Computed values

ErLi<sub>2</sub>Au<sub>3</sub> (P4/mmm, tetragonal) was studied in HSEsol (remark: not the ground state; doubtful: the run may have ended in a false, metastable or unconverged electronic or spin state), where its net magnetization equals 0.39 μB per atom.
Within DFT (PBEsol), NiO (Cmce, orthorhombic) (on the lattice of CuO) is found to have a net magnetization of 0.66 μB per atom.
Within rSCAN, MnCr<sub>2</sub>GeSe<sub>6</sub> (R3, rhombohedral) is found to have a net magnetization of 0.96 μB per atom.
Within HSE06 hybrid DFT, MnPd5 (Amm2) (+1.5% uniaxial strain along [100], other dimensions held) is found to have a net magnetization of 0.07 μB per atom.
Within DFT-LDA, Mn<sub>2</sub>CrSe<sub>4</sub> (P-42m, tetragonal) (on the lattice of Cu2CrSe4) (remark: doubtful) is found to have a net magnetization of 0.47 μB per atom.
Ni<sub>4</sub>Co<sub>2</sub>AuIn<sub>3</sub> (Pm, monoclinic) (+0.75% biaxial strain in the (001) plane) was studied in DFT (PBEsol), where its net magnetization equals 0.40 μB per atom.
Within DFT (PBEsol), CuB2GeO6 (R-3) (on the lattice of CdB2GeO6) is found to have a net magnetization of 0.10 μB per atom.
CoPt<sub>2</sub> (I4<sub>1</sub>/amd, tetragonal) (spins ferromagnetic) was studied in optPBE-vdW, where its net magnetization equals 0.83 μB per atom.
Within r2SCAN meta-GGA, Hf<sub>2</sub>TiCrN<sub>4</sub> (Pmm2, orthorhombic) (+1.6% biaxial strain in the (100) plane) is found to have a net magnetization of 0.29 μB per atom.
Within DFT (PBEsol), MnN<sub>2</sub>Se<sub>2</sub> (P-3m1, trigonal) is found to have a net magnetization of 0.58 μB per atom.
Within MGGAC, Nd<sub>2</sub>MnIr<sub>4</sub>As<sub>3</sub> (P-4m2, tetragonal) is found to have a net magnetization of 1.03 μB per atom.
Within r2SCAN meta-GGA, BaYCo2O5 (P4/mmm) (spins ferromagnetic) is found to have a net magnetization of 0.62 μB per atom.